{"compound": "first intermediate in the aqueous cleavage of the Si-N bond of Si(NH2)(OH)2-NH2 (a cluster model of silicon nitride) by HF with HCl", "system": "3 further explicit waters, etchant at 1 mol/L, its parts already together, associative path; at this point: adduct", "method": "B3LYP-D4/C-PCM", "Si(central)–N(leaving) bond length [Å]": 1.966, "silicon–fluorine distance in the new bond [Å]": 1.706, "angle between the newly formed bond and the leaving-group bond [deg]": 177}
{"compound": "intermediate in the aqueous cleavage of the Si-N bond of SiCl(OH)2-NHSiH3 (a cluster model of nitride with leftover Cl) by HF with HCl", "system": "3 further explicit waters, etchant at 1 mol/L, its parts already together, associative path; at this point: adduct", "method": "B3LYP-D4/C-PCM", "Si(central)–N(leaving) bond length [Å]": 1.923, "silicon–fluorine distance in the new bond [Å]": 1.625, "angle between the newly formed bond and the leaving-group bond [deg]": 89}